{"formula": "Y5Si3", "sg": "P6_3/mcm, #193", "xc": "PBEsol", "lattice constant a [Å]": 8.372, "lattice constant c [Å]": 6.282, "experimental value": "a = 8.42 Å"}